DFT results

1. glassy MgAl2O4, one Ne atom: r2SCAN on r2SCAN+rVV10 geometries (remark: not checked against measurements; a learned potential made the glass) solution energy at the lowest site (from the free gas, negative if bound, median over 5 cells) 0.40 eV
2. glassy Nb2O5, one N2 molecule: r2SCAN+rVV10 (remark: not checked against measurements; a learned potential made the glass; in some cells the energy may include a settling of the glass) solution energy at the lowest site (from the free gas, negative if bound, median over 5 cells) -0.24 eV, solution energy at the lowest site with zero-point energy (from the free gas, negative if bound, median over 5 cells) -0.20 eV